At the MACE-MPA-0 (machine-learned potential) level, CrFe4Ir4 in I4/mmm shows a heat of formation of -0.02 eV/atom.
At the OFR2 level, Y2RhSi2 in P4/mbm (remark: doubtful: it includes the strain energy of another functional's geometry) shows a heat of formation of -0.94 eV/atom.
According to r²SCAN+D3(BJ)-ATM, NbPdSi in Pnma has a heat of formation of -0.74 eV/atom.
According to DFT-HSE06, Mo2AsS2 in P21/m (remark: doubtful: it includes the strain energy of another functional's geometry) has a heat of formation of -0.65 eV/atom.